First-principles data

HSE gives rhombohedral Mg<sub>2</sub>HgZn<sub>2</sub>Se<sub>5</sub> (R3m) (+3% [11-20] uniaxial strain) a mean lateral strain ε<sub>lat</sub> of -0.967 %.
HSE gives tetragonal CaWO<sub>4</sub> (I4<sub>1</sub>/a) (+3% [001] uniaxial strain) a mean lateral strain ε<sub>lat</sub> of -0.633 %.
r²SCAN gives w-BN (P63mc) (+1.2% uniaxial strain along [11-20]) a mean lateral strain ε<sub>lat</sub> of -0.110 %.
rev-vdW-DF2 predicts that monoclinic N (C2/c) (-1% [001] uniaxial strain) has a mean lateral strain ε<sub>lat</sub> of 0.411 %.
r²SCAN gives tetragonal LaAg<sub>2</sub>Al<sub>2</sub> (I4/mmm) (+2% [110] uniaxial strain) a mean lateral strain ε<sub>lat</sub> of -0.670 %.
r2SCAN+D3(BJ) gives beta-GaSe (P63/mmc) (-0.75% uniaxial strain along [1-100]) a mean lateral strain ε<sub>lat</sub> of 0.165 %.
r2SCAN+D3(BJ) gives Hf2ZrSe2Te4 (P3m1) (+1.6% uniaxial strain along [11-20]) a mean lateral strain ε<sub>lat</sub> of -0.329 %.
r²SCAN predicts that ZnSnBi2 (I-42d) (+0.75% uniaxial strain along [001]) has a mean lateral strain ε<sub>lat</sub> of -0.271 %.
r²SCAN predicts that trigonal Al<sub>2</sub>BP<sub>3</sub> (P3m1) (+1% [0001] uniaxial strain) has a mean lateral strain ε<sub>lat</sub> of -0.221 %.
r²SCAN predicts that w-BAs (-3% [0001] uniaxial strain) has a mean lateral strain ε<sub>lat</sub> of 0.197 %.
r²SCAN gives trigonal BaLaAu<sub>2</sub>Sn<sub>2</sub> (P-3m1) (+1.5% [0001] uniaxial strain) a mean lateral strain ε<sub>lat</sub> of -0.368 %.
r²SCAN predicts that YAl3O6 (R3) (+2.25% uniaxial strain along [0001]) has a mean lateral strain ε<sub>lat</sub> of -0.372 %.